DFT results

Sr2CuO2I [R-3m] by DFT (r2SCAN) => heat of formation -2.2 eV atom⁻¹